Relaxed structures from a DFT study of these cases:
- H2O adsorbed on a full inhibitor layer of benzenethiol (bound by PhSH → C6H5S* + ½ H2; 2.0 per nm²) on bare W(110)
- the reaction C6H5S* + H2O → PhSH + OH* at a full inhibitor layer of benzenethiol (bound by PhSH → C6H5S* + ½ H2; 2.0 per nm²) on bare W(110)

They can include metastable forms and reference structures, such as a clean host or a free molecule. Learned potentials proposed many of the starting structures, and made any amorphous part.

A slab (C18H17OS3W84), relaxed in r2SCAN+rVV10 with the first 42 atoms held:
123
Lattice="12.9382 0 0 -5.9863 11.47 0 0 0 25" pbc="T T F"
W 3.862 0.273 6
W 11.586 0.819 6
W 6.373 1.365 6
W 1.159 1.912 6
W 8.883 2.458 6
W 3.669 3.004 6
W -1.545 3.55 6
W 6.179 4.096 6
W 0.965 4.643 6
W 8.69 5.189 6
W 3.476 5.735 6
W -1.738 6.281 6
W 5.986 6.827 6
W 0.772 7.374 6
W 8.497 7.92 6
W 3.283 8.466 6
W -1.931 9.012 6
W 5.793 9.558 6
W 0.579 10.104 6
W -4.635 10.651 6
W 3.09 11.197 6
W 0 0 8.235
W 7.724 0.546 8.235
W 2.51 1.092 8.235
W 10.235 1.639 8.235
W 5.021 2.185 8.235
W -0.193 2.731 8.235
W 7.531 3.277 8.235
W 2.317 3.823 8.235
W 10.042 4.37 8.235
W 4.828 4.916 8.235
W -0.386 5.462 8.235
W 7.338 6.008 8.235
W 2.124 6.554 8.235
W -3.09 7.101 8.235
W 4.635 7.647 8.235
W -0.579 8.193 8.235
W 7.145 8.739 8.235
W 1.931 9.285 8.235
W -3.283 9.832 8.235
W 4.441 10.378 8.235
W -0.772 10.924 8.235
W 0.773 7.374 10.447
W 3.864 0.256 10.47
W 11.588 0.814 10.487
W 6.358 1.364 10.46
W 1.174 1.921 10.478
W 8.877 2.454 10.488
W 3.679 3.007 10.475
W -1.556 3.53 10.48
W 6.199 4.092 10.461
W 0.955 4.649 10.488
W 8.691 5.206 10.476
W 3.475 5.731 10.459
W -1.726 6.274 10.488
W 5.97 6.822 10.465
W 8.495 7.931 10.473
W 3.278 8.46 10.491
W -1.937 9.009 10.461
W 5.799 9.547 10.458
W 0.574 10.097 10.493
W -4.648 10.667 10.465
W 3.089 11.195 10.465
W 5.011 2.171 12.609
W 7.52 3.253 12.602
W -0.38 5.471 12.592
W 4.671 7.648 12.631
W 7.14 8.722 12.609
W 1.916 9.274 12.633
W -0.792 10.95 12.64
W 6.94 11.45 12.604
W 7.668 0.533 12.733
W 2.48 1.081 12.667
W 10.221 1.608 12.707
W 2.311 3.854 12.695
W 4.883 4.911 12.708
W 7.336 5.971 12.655
W 2.125 6.579 12.724
W -3.067 7.099 12.693
W -0.562 8.202 12.73
W -3.314 9.877 12.718
W 4.457 10.326 12.726
W -0.198 2.728 12.757
W 10.045 4.355 12.75
S 1.574 2.404 14.577
S 11.048 2.987 14.602
S 8.914 5.751 14.557
C 3.938 6.396 14.604
C -1.57 9.674 14.607
C 2.627 10.518 14.626
C 10.797 0.188 14.825
C 8.654 1.505 14.823
C 2.513 3.949 14.849
C 3.962 3.93 14.784
C 1.797 5.202 14.848
C -1.643 7.227 14.835
C -3.084 7.284 14.846
C -3.772 8.555 14.768
C 7.887 0.294 14.914
C 10.099 1.453 14.854
C 4.691 5.165 14.882
C 2.496 6.458 14.9
H 4.496 7.315 14.876
C -0.85 8.425 14.901
H 2.067 9.607 14.909
C -3.015 9.776 14.883
C 4.073 10.425 14.898
H -1.009 10.574 14.914
H 11.839 0.194 15.149
H 8.186 2.439 15.141
H 4.464 3.022 15.123
H -1.2 6.282 15.149
H 8.116 8.559 15.081
H 0.76 5.163 15.174
H 4.137 0.979 15.306
H 5.616 5.205 15.442
H 6.975 0.287 15.498
H 2.109 7.253 15.526
H 0.026 8.446 15.538
H 4.455 9.62 15.513
H -3.395 10.592 15.482
O 4.547 1.003 16.189
H 3.821 1.224 16.782

A slab (C18H17OS3W84), relaxed in r2SCAN+rVV10 with the first 42 atoms held:
123
Lattice="12.9382 0 0 -5.9863 11.47 0 0 0 25" pbc="T T F"
W 3.862 0.273 6
W 11.586 0.819 6
W 6.373 1.365 6
W 1.159 1.912 6
W 8.883 2.458 6
W 3.669 3.004 6
W -1.545 3.55 6
W 6.179 4.096 6
W 0.965 4.643 6
W 8.69 5.189 6
W 3.476 5.735 6
W -1.738 6.281 6
W 5.986 6.827 6
W 0.772 7.374 6
W 8.497 7.92 6
W 3.283 8.466 6
W -1.931 9.012 6
W 5.793 9.558 6
W 0.579 10.104 6
W -4.635 10.651 6
W 3.09 11.197 6
W 0 0 8.235
W 7.724 0.546 8.235
W 2.51 1.092 8.235
W 10.235 1.639 8.235
W 5.021 2.185 8.235
W -0.193 2.731 8.235
W 7.531 3.277 8.235
W 2.317 3.823 8.235
W 10.042 4.37 8.235
W 4.828 4.916 8.235
W -0.386 5.462 8.235
W 7.338 6.008 8.235
W 2.124 6.554 8.235
W -3.09 7.101 8.235
W 4.635 7.647 8.235
W -0.579 8.193 8.235
W 7.145 8.739 8.235
W 1.931 9.285 8.235
W -3.283 9.832 8.235
W 4.441 10.378 8.235
W -0.772 10.924 8.235
W 0.778 7.374 10.446
W 3.863 0.253 10.458
W 11.59 0.814 10.494
W 6.356 1.369 10.45
W 1.165 1.913 10.487
W 8.874 2.453 10.49
W 3.678 3.01 10.471
W -1.557 3.528 10.477
W 6.195 4.096 10.458
W 0.954 4.65 10.485
W 8.688 5.202 10.477
W 3.474 5.733 10.462
W -1.725 6.273 10.489
W 5.967 6.822 10.467
W 8.5 7.928 10.466
W 3.283 8.458 10.493
W -1.935 9.006 10.455
W 5.804 9.557 10.472
W 0.579 10.095 10.488
W -4.645 10.665 10.468
W 3.099 11.192 10.469
W 2.498 1.086 12.645
W 5.002 2.177 12.601
W 7.519 3.254 12.618
W -0.381 5.469 12.595
W 4.672 7.652 12.643
W 7.143 8.693 12.59
W 1.906 9.287 12.637
W -0.802 10.951 12.618
W 7.638 0.532 12.709
W 10.222 1.603 12.702
W -0.218 2.725 12.744
W 2.302 3.853 12.686
W 10.047 4.358 12.746
W 4.884 4.912 12.71
W 7.342 5.964 12.659
W 2.127 6.58 12.723
W -3.069 7.104 12.702
W -0.549 8.201 12.725
W -3.304 9.869 12.716
W 4.45 10.344 12.744
W 6.964 11.421 12.669
S 1.562 2.396 14.548
S 10.96 3 14.611
S 8.935 5.738 14.563
C 3.957 6.356 14.608
C -1.53 9.66 14.57
C 2.387 10.621 14.639
C 8.449 1.633 14.718
C 9.894 1.542 14.839
C 2.502 3.925 14.838
C 3.951 3.888 14.761
C 1.802 5.187 14.843
C -1.596 7.208 14.823
C -3.722 8.523 14.754
H -4.676 10.954 14.803
C 10.542 0.27 14.92
C 7.682 0.419 14.893
C 4.697 5.114 14.884
C 2.514 6.436 14.898
C -3.038 7.255 14.856
H 4.524 7.269 14.885
C -0.809 8.413 14.891
H 1.799 9.731 14.924
C -2.977 9.765 14.881
C 3.83 10.505 14.915
H -0.981 10.575 14.869
H 7.983 2.579 15.027
O -5.62 11.132 15.017
H 4.428 2.951 15.072
H -1.145 6.268 15.138
H 8.169 8.499 15.079
H 6.913 10.259 15.132
H 0.764 5.155 15.17
H 11.542 0.302 15.311
H 6.745 0.456 15.432
H 5.62 5.14 15.448
H 2.139 7.232 15.53
H 0.063 8.435 15.534
H 4.168 9.706 15.566
H -3.241 10.47 15.665

A slab (C12H11OS2W84), relaxed in r2SCAN+rVV10 with the first 42 atoms held:
110
Lattice="12.9382 0 0 -5.9863 11.47 0 0 0 25" pbc="T T F"
W 3.862 0.273 6
W 11.586 0.819 6
W 6.373 1.365 6
W 1.159 1.912 6
W 8.883 2.458 6
W 3.669 3.004 6
W -1.545 3.55 6
W 6.179 4.096 6
W 0.965 4.643 6
W 8.69 5.189 6
W 3.476 5.735 6
W -1.738 6.281 6
W 5.986 6.827 6
W 0.772 7.374 6
W 8.497 7.92 6
W 3.283 8.466 6
W -1.931 9.012 6
W 5.793 9.558 6
W 0.579 10.104 6
W -4.635 10.651 6
W 3.09 11.197 6
W 0 0 8.235
W 7.724 0.546 8.235
W 2.51 1.092 8.235
W 10.235 1.639 8.235
W 5.021 2.185 8.235
W -0.193 2.731 8.235
W 7.531 3.277 8.235
W 2.317 3.823 8.235
W 10.042 4.37 8.235
W 4.828 4.916 8.235
W -0.386 5.462 8.235
W 7.338 6.008 8.235
W 2.124 6.554 8.235
W -3.09 7.101 8.235
W 4.635 7.647 8.235
W -0.579 8.193 8.235
W 7.145 8.739 8.235
W 1.931 9.285 8.235
W -3.283 9.832 8.235
W 4.441 10.378 8.235
W -0.772 10.924 8.235
W 3.869 0.258 10.461
W 11.588 0.814 10.478
W 6.358 1.37 10.457
W 1.171 1.926 10.481
W 8.87 2.455 10.478
W 3.675 2.999 10.471
W -1.559 3.535 10.48
W 6.197 4.098 10.465
W 0.961 4.652 10.487
W 8.688 5.191 10.458
W 3.477 5.733 10.47
W -1.737 6.272 10.482
W 5.983 6.82 10.502
W 0.772 7.379 10.455
W 8.497 7.912 10.481
W 3.281 8.46 10.498
W -1.936 9.012 10.462
W 5.795 9.545 10.468
W 0.582 10.11 10.477
W -4.637 10.663 10.466
W 3.091 11.199 10.461
W 5.019 2.163 12.601
W 7.53 3.304 12.61
W -0.384 5.497 12.611
W -3.059 7.107 12.634
W -0.575 8.215 12.617
W 7.191 8.783 12.624
W 1.892 9.281 12.636
W -3.305 9.809 12.641
W -0.813 10.916 12.621
W 6.939 11.422 12.61
W 7.658 0.547 12.713
W 2.498 1.036 12.677
W 10.227 1.625 12.694
W -0.205 2.723 12.73
W 2.318 3.832 12.7
W 10.04 4.421 12.675
W 4.848 4.848 12.683
W 7.352 5.979 12.677
W 4.623 7.636 12.696
W 4.43 10.357 12.732
W 2.143 6.592 12.772
O 6.473 7.461 14.094
S 1.522 2.36 14.547
S 10.993 3.081 14.555
C 2.63 10.563 14.612
C 3.749 6.447 14.709
C 10.774 0.278 14.823
C 10.063 1.535 14.844
C 8.617 1.564 14.775
C 2.407 3.93 14.85
C 3.852 3.96 14.779
C 1.648 5.159 14.819
C 7.87 0.335 14.879
C 4.562 5.217 14.855
H 2.073 9.653 14.906
C 4.076 10.496 14.898
C 2.311 6.423 14.962
H 6.685 7.646 15.017
H 11.817 0.299 15.141
H 8.134 2.495 15.087
H 4.37 3.053 15.1
H 0.595 5.098 15.101
H 4.221 7.353 15.097
H 6.957 0.305 15.459
H 5.46 5.256 15.46
H 1.831 7.214 15.522
H 4.46 9.715 15.544

A slab (C12H11OS2W84), relaxed in r2SCAN+rVV10 with the first 42 atoms held:
110
Lattice="12.9382 0 0 -5.9863 11.47 0 0 0 25" pbc="T T F"
W 3.862 0.273 6
W 11.586 0.819 6
W 6.373 1.366 6
W 1.159 1.912 6
W 8.883 2.458 6
W 3.669 3.004 6
W -1.545 3.55 6
W 6.18 4.096 6
W 0.966 4.643 6
W 8.69 5.189 6
W 3.476 5.735 6
W -1.738 6.281 6
W 5.986 6.827 6
W 0.772 7.374 6
W 8.497 7.92 6
W 3.283 8.466 6
W -1.931 9.012 6
W 5.793 9.558 6
W 0.579 10.104 6
W -4.635 10.651 6
W 3.09 11.197 6
W 0 0 8.235
W 7.724 0.546 8.235
W 2.51 1.092 8.235
W 10.235 1.639 8.235
W 5.021 2.185 8.235
W -0.193 2.731 8.235
W 7.531 3.277 8.235
W 2.317 3.823 8.235
W 10.042 4.37 8.235
W 4.828 4.916 8.235
W -0.386 5.462 8.235
W 7.338 6.008 8.235
W 2.124 6.554 8.235
W -3.09 7.1 8.235
W 4.635 7.647 8.235
W -0.579 8.193 8.235
W 7.145 8.739 8.235
W 1.931 9.285 8.235
W -3.283 9.832 8.235
W 4.442 10.378 8.235
W -0.772 10.924 8.235
W 3.87 0.265 10.465
W 11.591 0.811 10.484
W 6.358 1.375 10.461
W 1.174 1.92 10.489
W 8.873 2.456 10.478
W 3.679 3.007 10.48
W -1.556 3.533 10.482
W 6.199 4.102 10.461
W 0.96 4.646 10.48
W 8.686 5.191 10.462
W 3.469 5.732 10.451
W -1.735 6.268 10.48
W 5.989 6.826 10.488
W 0.769 7.38 10.454
W 8.493 7.91 10.486
W 3.283 8.472 10.489
W -1.936 9.016 10.458
W 5.801 9.558 10.459
W 0.585 10.112 10.477
W -4.643 10.649 10.483
W 3.091 11.203 10.462
W 5.021 2.183 12.608
W 7.541 3.31 12.606
W -0.377 5.492 12.612
W -3.02 7.1 12.607
W 4.609 7.664 12.597
W -0.573 8.218 12.619
W 1.883 9.291 12.641
W -3.29 9.808 12.64
W -0.818 10.926 12.62
W 6.952 11.402 12.617
W 7.667 0.554 12.714
W 2.505 1.036 12.686
W 10.236 1.62 12.69
W -0.19 2.729 12.742
W 2.32 3.842 12.695
W 10.057 4.408 12.678
W 4.876 4.922 12.692
W 7.34 5.996 12.7
W 2.112 6.579 12.742
W 7.176 8.721 12.696
W 4.441 10.352 12.732
O 7.18 7.325 14.367
S 1.565 2.383 14.559
S 10.999 3.065 14.564
C 3.948 6.374 14.614
C 2.608 10.57 14.619
C 3.953 3.902 14.742
C 10.762 0.263 14.841
C 10.06 1.526 14.842
C 8.614 1.567 14.784
C 2.504 3.928 14.841
C 1.794 5.185 14.846
C 7.86 0.345 14.888
C 4.7 5.134 14.858
C 2.508 6.433 14.909
H 4.506 7.282 14.904
H 7.995 7.458 14.869
H 2.041 9.663 14.905
C 4.052 10.492 14.902
H 8.14 2.503 15.093
H 4.439 2.969 15.052
H 11.803 0.275 15.165
H 0.755 5.165 15.172
H 6.935 0.323 15.448
H 5.617 5.164 15.433
H 2.112 7.233 15.522
H 4.439 9.688 15.516
